Task: estimate the rMS-RPBEl result for PbH4 [C2/c] (pressure: 1 GPa).
Answer: calculated lowest direct bandgap 4.529 eV

Task: estimate the GW (G0W0 from r2SCAN) result for C2I4O2Pt2 [C2/c] (at 2 GPa).
Answer: calculated lowest direct bandgap 2.931 eV

Task: estimate the DFT-LDA result for BiAlSr2O6 [I4/m].
Answer: calculated lowest direct bandgap 0.959 eV

Q: What does rev-vdW-DF2 give for NbI5 [P-1] (pressure: 2 GPa)?
A: The calculated lowest direct bandgap is 0.546 eV.